Calculated properties

Crystal & Space group & Method & Result \\
\hline
Ag4Pt5 & I4/mmm & DFT-r2SCAN & elastic stiffness c33 228.2 GPa; elastic stiffness c44 68.57 GPa; Voigt-Reuss-Hill Poisson ratio ν_VRH 0.369; longitudinal wave speed cL in a polycrystal 3.906 km s⁻¹; polycrystalline shear wave velocity 1.781 km s⁻¹; Debye temperature from elastic constants 237.0 K \\
Fr2VOF5 & I4mm & DFT-PBEsol & elastic stiffness c33 23.58 GPa; elastic stiffness c44 5.86 GPa; Voigt-Reuss-Hill Poisson ratio ν_VRH 0.344; longitudinal wave speed cL in a polycrystal 2.124 km s⁻¹; polycrystalline shear wave velocity 1.036 km s⁻¹; Debye temperature from elastic constants 125.6 K \\
K2CuIrH6 & P-3m1 & DFT-PBEsol & elastic stiffness c33 167.5 GPa; elastic stiffness c44 3.00 GPa; Voigt-Reuss-Hill Poisson ratio ν_VRH 0.296 \\
hexagonal LaAg2Sn & P63/mmc & DFT-PBEsol & elastic stiffness c33 102.8 GPa; elastic stiffness c44 21.22 GPa; Voigt-Reuss-Hill Poisson ratio ν_VRH 0.385; longitudinal wave speed cL in a polycrystal 3.526 km s⁻¹; polycrystalline shear wave velocity 1.524 km s⁻¹; Debye temperature from elastic constants 179.7 K \\
VIr3 & P63/mmc & DFT-r2SCAN & elastic stiffness c33 694.7 GPa; elastic stiffness c44 168.0 GPa; Voigt-Reuss-Hill Poisson ratio ν_VRH 0.255; longitudinal wave speed cL in a polycrystal 5.735 km s⁻¹; polycrystalline shear wave velocity 3.287 km s⁻¹; Debye temperature from elastic constants 453.5 K \\
tetragonal Sc4HfCu5 & P4/mmm & DFT-PBEsol & elastic stiffness c33 150.0 GPa; elastic stiffness c44 51.98 GPa; Voigt-Reuss-Hill Poisson ratio ν_VRH 0.320; longitudinal wave speed cL in a polycrystal 4.853 km s⁻¹; polycrystalline shear wave velocity 2.498 km s⁻¹; Debye temperature from elastic constants 327.1 K \\
tetragonal HfZrIr2Sb2 & P-42m & DFT-r2SCAN & elastic stiffness c33 245.5 GPa; elastic stiffness c44 65.69 GPa; excess enthalpy over a mechanical mixture of P-42m HfIrSb and P-42m ZrIrSb -6.801 meV/atom; Voigt-Reuss-Hill Poisson ratio ν_VRH 0.303; longitudinal wave speed cL in a polycrystal 4.602 km s⁻¹; polycrystalline shear wave velocity 2.446 km s⁻¹ \\
hexagonal ScV2B6 & P6/mmm & DFT-PBEsol & elastic stiffness c33 439.1 GPa; elastic stiffness c44 247.7 GPa; Voigt-Reuss-Hill Poisson ratio ν_VRH 0.140; longitudinal wave speed cL in a polycrystal 11.19 km s⁻¹; polycrystalline shear wave velocity 7.237 km s⁻¹; Debye temperature from elastic constants 1170 K \\